DFT results

According to rev-vdW-DF2 with HSE06 band edges, Pb on Ti's site in anatase TiO2 in I41/amd (with the pure elements as reservoirs) (remark: not checked against measurements) has a formation energy for E_F in the middle of the band gap of 8.06 eV and a lowest-formation-energy charge state at midgap of 0.00 e. At the DFT (PBEsol) level, a rutile TiO2/SiO2 (001) superlattice (sublayers of 7 and 1 cation planes, stress-free C2/m structure, axes as in undistorted rutile, ordered a ≤ b) (remark: the same calculation in PBEsol on the r2SCAN+rVV10 structure missed its lab check) shows an optical dielectric constant along the a axis of 6.67, a b-axis optical permittivity of 6.67 and an optical dielectric constant along the c axis of 8.01. According to hybrid DFT (HSE06), near-interface O vacancy in Al2O3/Al0.25Ga0.75N(0001) (depth 3.6 Å in a-Al2O3 from interface 1 with the Ga face (0001) of Al0.25Ga0.75N, site with 3 Al neighbours) (remark: one site in one model; a metastable level; includes a wider rearrangement of the stack; not converged with the cell's size; a lower structure may be missing; this method missed its lab check; includes rebonding) has an E_T,vert(+1→+2) − E_V(Al0.25Ga0.75N) of 1.43 eV, an E_rel (q: +1 → +2, after the vertical transition) of 1.66 eV and a mass-weighted displacement ΔQ between charge states +2 and +1 of 4.1 amu^½ Å. At the DD-PBE0 level, one hydrogen atom at an oxygen vacancy site in a-InGaZnO4 (cooling rate of 270 K/ps) (Fermi level at E_c, μ referenced to ½E[O2] and ½E[H2]) (remark: a learned potential made the glass; not checked against measurements; some of its traps are shallow in r2SCAN, and may ionise in a larger cell) shows a root-mean-square deviation of the formation energy from its site average, charge -1 of 0.64 eV. According to DFT (r2SCAN), interstitial Ta in cubic BAs in F-43m (charge +1) has an on-site force constant of Ta along the softest direction of 26.6 eV/Å², a middle eigenvalue of the on-site force-constant matrix of Ta of 26.6 eV/Å² and a maximum principal value of the onsite force-constant tensor Φ_ii of the tantalum atom of 39.1 eV/Å². At the DFT (r2SCAN) level, a Ga atom (neighbours O at 1.77, 1.89 and 1.90 Å; nearest metal Ga at 2.51 Å; 2.41 Å from the defect) at an O vacancy holding one H (charge 0; as H on metal; the missing O was bonded to 3 Ga; nearest metals Ga at 1.7 Å, Ga at 1.8 Å, Ga at 2.4 Å, Ga at 3.4 Å and Ga at 3.7 Å) in non-crystalline Ga-Zn oxide of metal composition Ga:Zn = 5:1 (remark: a learned potential made the glass; this form is never the stable one in HSE06) shows a s-channel spin population in the atom's projector augmented-wave sphere of 0.031 electrons, a spin-up minus spin-down p occupancy of the atom's PAW sphere of 0.076 electrons and a d-projected spin population within the atomic PAW sphere of 0.027 electrons. According to DFT (r2SCAN), the I1 stacking fault on (0001) in Hf in P63/mmc (under 2% tensile biaxial strain in the plane) (remark: rough) has a dilatation normal to the fault plane of 0.06 Å. At the hybrid DFT (HSE06) level, Mg_i migration in B4 ZnO (path: the lowest for long-range travel within one plane, charge +2) (remark: a rival form or path lies close; not checked against measurements) shows a ΔV_m (> 0 if the migration barrier rises under compression) of 2.0 Å^3, a ∂E_m/∂ε_biax in the (001) plane, tensile strain positive of -10 meV/%, a lowest (signed) strain coefficient of the migration energy among orientations, under uniaxial tension along [100] of -15 meV/% and a max. dE_m/dε over orientations (uniaxial stress ∥ [100], tensile ε > 0) of 13 meV/%. According to r2SCAN-D4/SMD//B3LYP-D4 with 12 explicit outer waters, the ionization of [MoOCl(OH)2(H2O)2] in water to its conjugate base [MoOCl(OH)3(H2O)]⁻ and H⁺ (remark: the same calculation in ωB97M-V/SMD missed its lab check; the method's mean absolute error on like measurements is 2.6 log units) has a pKa value at 25 °C of 3.0. According to RPBE on rescaled r2SCAN geometries, a free-standing 0.45 nm thick (100) film of NiSi2 in Fm-3m (3 atomic layers, both faces Si-terminated, 300 K, current along [001]) (remark: not checked against measurements) has a width-normalised ballistic conductance for a chemical potential shift of -0.2 eV of 8.42 G₀/nm, a width-normalised ballistic conductance for a chemical potential shift of -0.1 eV of 8.67 G₀/nm, a width-normalised ballistic conductance for a chemical potential shift of +0.1 eV of 8.52 G₀/nm and a width-normalised ballistic conductance for a chemical potential shift of +0.2 eV of 8.33 G₀/nm. At the PBEsol ΔSCF on r2SCAN+rVV10 geometries level, a surface Ni atom (bonded to 4 Si, and to Cl and Ta of the adsorbate; 0.3 Å above the adsorbate-free surface's top heavy atom) beside intact adsorbed TaCl5 on clean NiSi(010) (Pnma setting, b the shortest axis) (coverage = 0.89/nm2) (remark: its lab check passed, but had no case like this; the thin slab distorts; the surface is metastable, as it has a lower form; at best metastable, as a reacted form is lower) shows a Ni 2p3/2 CLS relative to the substrate component of -0.55 eV. At the LC-ωPBE-D3(BJ)/SMD//B3LYP-D4 level, the solution-phase reaction SiF3(CH2CH2SiH3) + H2O → SiH3(CH2CH3) + SiF3(OH) (solvent: water) (1 M undissociated species in pure water, implicit solvent only) (remark: checked against only a few measurements) shows a ΔG at 25 °C of -86.6 kJ mol⁻¹. At the one-shot HSE06 on r2SCAN+rVV10 orbitals and geometries level, a free-standing (111) film of 5 cation layers cut from polar orthorhombic (Pca21) ZrO2 (polar axis c, with 1 × (Cl⁻ added on the positive face and H⁺ added on the negative face) per 46 Å² cell) (remark: not checked against measurements) shows a surface energy (mean of both faces, relative to the crystal and free HCl at 0 K) of 0.84 J/m², an E − E_ref (ref.: bulk monoclinic P21/c with isolated HCl at 0 K) of 303.8 meV per cation, an energy of the uncleaved crystal above the bulk monoclinic phase (space group P21/c) of 62.4 meV per cation and a reaction energy relative to the bare film per pair of charges added to the surfaces, with uptake of HCl (negative if favorable) of -2.285 eV. According to optB88-vdW//r2SCAN+rVV10, the reaction [C4H10O3P]H* + Mo(NtBu)2(NMe2)2 → [C4H10O3P]Mo(NtBu)2(NMe2)* + HNMe2 (Mo(NtBu)2(NMe2)2 = bis(tert-butylimido)bis(dimethylamido)molybdenum) at a full inhibitor layer of butylphosphonic acid (bound by BuPO3H2 → PC4H10O3* + ½ H2; 5.4 per nm²) on bare W(110) (1.48 nm² cell) (remark: not checked against measurements; from a constrained structure, not a true saddle) has a saddle-point energy relative to the isolated reactants of 4.81 eV and a transition-state energy relative to the adsorbed state of 5.79 eV. According to BEEF-vdW on rev-vdW-DF2 geometries, an ordered monolayer of the carboxylic acid C13H10O2 (R-COOH → RCOO* + H*, R = biphenyl-4-yl, H* on a surface anion) on adsorbate-free α-Al2O3(0001) (remark: this kind of calculation missed its lab check) has a grafting density σ with minimum energy per molecule (σ = 2.56, 3.41 or 5.11) of 3.41 molecules/nm². At the DD-r2SCAN level, a vacancy of O in hexagonal La2O3 in P-3m1 (on the O site with 6 La neighbours at a mean 2.73 Å, net spin 1 μB at charge +1 and 0 μB at charge 0) shows a (1+/0) level relative to the valence band maximum of 4.65 eV and a (1+/0) level's depth below the conduction band minimum of 1.38 eV. At the ωB97M-V//PBE0-D3(BJ) level, the gas-phase reaction SiCl2(CH3)2 → SiClCH3 + CH3Cl (remark: not checked against measurements) shows a ΔH_rxn at 298 K of 363.3 kJ mol⁻¹. At the ωB97M-V//ωB97X-D3(BJ) level, the gas-phase reaction Ag(N2)⁺ → Ag + N2⁺ (remark: not checked against measurements; unsure, as CCSD(T) disagrees) shows a dissociation energy (T = 0 K) of 9.25 eV. At the r2SCAN+rVV10 level, gold cluster containing 2 atoms, supported on cobalt(0001) (lowest-energy geometry found, no chemical reaction with the support) (remark: this method missed its lab check) shows an E_b/n relative to isolated adatoms (positive = attractive) of 0.05 eV, an E_detach (one atom to an isolated adatom) of 0.09 eV, an E_f/atom, referenced to the bulk metal of 0.17 eV and a per-atom atomisation energy of the adsorbed cluster into gas-phase atoms, leaving the clean slab of 3.65 eV. At the B2GP-PLYP-D3(BJ)//ωB97X-D3(BJ) level, SeH(SH) → Se(SH) + H (gas phase) (remark: not checked against measurements) shows a BDE(0 K) of 2.74 eV. According to ωB97M-V/C-PCM//B3LYP-D4, H3PO4-induced Si–N bond scission at the Si(NH2)2-NH unit of the silicon nitride model ring Si(NH2)2NH(SiH2NH)2 in water (associative attack at 1 molar etchant, with 3 more water molecules included explicitly) (remark: this method missed its lab check) has a Gibbs free energy of association of the separated reactants into the reactant complex at 25 °C of -1.0 kJ mol⁻¹, a G(TS1) − G(separated reactants) for Si–O formation at 25 °C of 12.4 kJ mol⁻¹, a Gibbs free energy of the first intermediate (adduct) relative to the separated reactants at 25 °C of -11.4 kJ mol⁻¹, a Gibbs free energy change from the separated reactants to the second intermediate, an adduct, at 25 °C of -32.1 kJ mol⁻¹, a free energy of the third transition state (Si-N bond breaking) with respect to the isolated reactants at 25 °C of -19.8 kJ mol⁻¹ and a ΔG(separated reactants → product complex) at 25 °C of -72.3 kJ mol⁻¹. According to r2SCAN+rVV10//rev-vdW-DF2, the elementary step SiF* + H* → HF* + Si* on tetragonal MoSi2(112) with Si termination (remark: not checked against measurements; the surface itself rearranges) has a surface reaction energy ΔE, each adsorbate in its own cell of 1.60 eV. At the DFT (PBEsol) level, the A step (close-packed, with a square microfacet) on the (111) surface of Ir in Fm-3m (unreconstructed, one layer high, from the vicinal (223) surface with terraces 11.0 Å wide, mean over the Ir atoms with 9 neighbours within 3.25 Å) shows a displacement u_⊥ from the bulk lattice site (normal to the vicinal plane, positive outwards) of -0.07 Å, an average bond length change relative to bulk of -0.9 % and an occupied d-band center relative to the Fermi level of -3.20 eV. At the DFT (r2SCAN) level, an O vacancy with added N near the interface of amorphous HfO2 on amorphous InGa3Zn2O8 (2.5 Å into the amorphous InGa3Zn2O8 from interface 1) (remark: one site in one model; the glass itself may hold the carrier; includes a wider rearrangement of the stack; the same calculation in HSE06 missed its lab check) shows a +1/0 CTL referenced to the VBM of amorphous InGa3Zn2O8 of 1.21 eV and a 0/-1 CTL referenced to the VBM of amorphous InGa3Zn2O8 of 1.55 eV. At the r2SCAN on r2SCAN+rVV10 geometries level, a Pt atom (bonded to 4 O) of gaseous bis(acetylacetonato)platinum (Pt(acac)2) (isolated gas-phase molecule) shows a net Bader charge of the platinum atom in the ground state of 0.94 e and a final-state Bader charge of Pt, including the core-hole charge of 1.14 e. At the PBEsol on r2SCAN+rVV10 geometries level, anatase-type TiO2 containing 2 oxygen vacancies and 4 Ti-site Y for every 8 formula units (lowest-energy configuration found, relaxed to zero stress, space group C2/c, parent anatase axes with a ≤ b) (remark: not checked against measurements; the anatase cell is probably only metastable; the anatase cell is partly reconstructed) shows an average Born effective charge of O along the a axis of -2.39 e, a mean O BEC along b of -2.41 e and a ⟨Z*_cc⟩ of O of -2.47 e. At the r2SCAN ΔSCF on HSE06 geometries level, an O atom (bonded to 2 Al at 1.69 to 1.71 Å with an angle of 98°; 2.9 Å from the defect's centre; 5.1 Å into the amorphous Al2O3 from the interface at the Ga face (0001) of GaN) at an O vacancy (charge +2; 4.8 Å into the amorphous Al2O3 from the interface at the Ga face (0001) of GaN) in a stack of Al2O3 film on the GaN(0001) substrate (remark: atoms' shifts narrowly missed their lab check; one small model of the interface; the glass has partly ordered; includes a wider rearrangement of the stack) shows an O 1s core-level shift with respect to the mean binding energy in the interior of a-Al2O3 without the defect of -1.31 eV. At the DFT (r2SCAN) level, N on Ge's site in diamond-cubic Ge in Fd-3m (in its lowest form at each charge) shows a defect relaxation volume in charge state +1 at E_F = E_VBM of -23.5 Å^3, a relaxation volume in charge state +1 with the Fermi level at the conduction band minimum of -16.0 Å^3, a sensitivity of the defect formation energy to biaxial tensile strain in the (001) plane, charge state +1, electron chemical potential at the VBM of 137 meV/% and a formation energy change per unit tensile strain under [110] uniaxial stress, q = +1, E_F at the valence band maximum of 67 meV/%. According to r2SCAN+rVV10, BaTiO3 perovskite ((110) film clamped to the lattice of SrRuO3, space group Amm2, pseudocubic axes a ≤ b) (remark: not checked against measurements) has a mean Ti polar displacement along the a axis of 0.113 Å, a mean Ti polar displacement along the b axis of 0.113 Å and an average Ti polar off-centering along c of 0.000 Å. At the r2SCAN+rVV10 level, one Cr atom on suspended monolayer 1H-MoS2 where the two S atoms of one column are both exchanged for O (at the saddle point for penetration through the sheet) (remark: the path crosses beside the opening) shows a distortion energy of the sheet of 4.57 eV. According to a mean-field microkinetic model on r2SCAN+rVV10//rev-vdW-DF2 (worse than guessing on published processes), the RhH(PF3)4/SiH3CH3 thermal ALD process for RhSi on Si-terminated RhSi(011) (MnP type, b < a < c setting) (doses: 10 Pa for 2 s then 100 Pa for 10 s, with 5 s purges) (remark: this model missed its lab check; growth from the precursor alone may be false; saturation is unsure, as dense layers rebuild the surface; no growth of RhSi, with solid C favoured; that may be false, as this functional puts deposition too far uphill) has a net growth per cycle (GPC) of Rh at 100 °C of 0.00 atoms/nm², a net growth per cycle (GPC) of Si at 100 °C of 0.00 atoms/nm², a net growth per cycle (GPC) of Rh at 200 °C of 0.00 atoms/nm² and a net growth per cycle (GPC) of Si at 200 °C of 0.00 atoms/nm². At the DFT (r2SCAN) level, an O atom (bonded to 4 Zn; 2.58 Å from the defect) at interstitial H (charge +1; as a hydroxyl; nearest metals Zn at 2.3 Å, Zn at 2.4 Å, Zn at 2.5 Å, Zn at 2.6 Å and Zn at 2.7 Å) in amorphous In-Zn oxide (In:Zn = 1:3) (remark: not checked against measurements; a learned potential made the glass; without the cell's charged background, about 0.2 eV higher per unit of positive charge; with the core hole its sign may differ) shows a ΔE_B(O 1s, initial state) with respect to the pristine-film O average of -0.12 eV and an initial-state contribution to the O 1s binding energy shift, referenced to the same atom with no defect present of 0.05 eV.